{"formula": "HfTiZr2O8", "sg": "C2", "xc": "HSE06+D3(BJ)", "calculated electronic band gap [eV]": 4.7}
{"formula": "H4CuO2Cl2", "sg": "Pmna", "case": "at 7.5 GPa", "xc": "PBEsol0", "calculated electronic band gap [eV]": 3.8}
{"formula": "Pb5S2SeTe2", "sg": "I4mm", "xc": "WC", "calculated electronic band gap [eV]": 0.6}
{"formula": "Hf3TiS8", "case": "free-standing 2D crystal", "xc": "HISS", "calculated electronic band gap [eV]": 2.0}
{"formula": "C2H2Cl4", "sg": "P21/c", "xc": "HSE06+D3", "calculated electronic band gap [eV]": 7.0}
{"formula": "Ga3PAs2", "sg": "C2/m", "case": "ordering with C2/m symmetry, 50% of pairs unlike", "xc": "BEEF-vdW", "calculated electronic band gap [eV]": 0.0}
{"formula": "Rb2GeBr4", "sg": "I4/mmm", "xc": "DFT (r2SCAN)", "calculated electronic band gap [eV]": 1.4}
{"formula": "W6PtRh", "sg": "P4/mmm", "xc": "vdW-DF3-opt1", "calculated electronic band gap [eV]": 0.0}
{"formula": "Pt5Zn3", "sg": "Cmmm", "xc": "LAK", "calculated electronic band gap [eV]": 0.0}
{"formula": "Ga2STe2", "sg": "Imm2", "case": "-1.5% biaxial strain in the (100) plane", "xc": "DFT (PBEsol)", "calculated electronic band gap [eV]": 1.1}
{"formula": "MoPt3", "sg": "Pm-3m", "xc": "DFT (PBEsol)", "calculated electronic band gap [eV]": 0.0}
{"formula": "Cr4Al", "sg": "I4/m", "xc": "DFT (LDA)", "calculated electronic band gap [eV]": 0.0}
{"formula": "Cu2MoTe4", "sg": "I-42m", "xc": "M05-2X", "calculated electronic band gap [eV]": 2.8}
{"formula": "Cs2TiClBr5", "sg": "I4mm", "case": "on the lattice of Cs2HfClBr5", "xc": "TPSSh", "calculated electronic band gap [eV]": 2.5}
{"formula": "C3Se8", "sg": "P-1", "case": "at 1.5 GPa", "xc": "rev-vdW-DF2", "calculated electronic band gap [eV]": 0.7}
{"formula": "C14H16Ag2N6O8", "sg": "P-1", "case": "at 2 GPa", "xc": "GW (G0W0@r2SCAN)", "calculated electronic band gap [eV]": 4.8}